Simulation summary

We ran DD-PBE0 on HSE06 geometries on Si on Ga's site next to a vacancy of Ga in wurtzite GaN (P63mc) (charge -1, spin 1/2, about C1 symmetry, nucleus: Ga with 4 N at 1.92 to 1.96 Å, 1.92 Å from the atom with the most spin, the lower in isotropic coupling's size of 2 such) (remark: the isotropic part lacks core polarization) and found that its isotropic ⁶⁹Ga hyperfine coupling a is -97.1 MHz and its axial ⁶⁹Ga hyperfine coupling b (A∥ = a + 2b) is 0.91 MHz.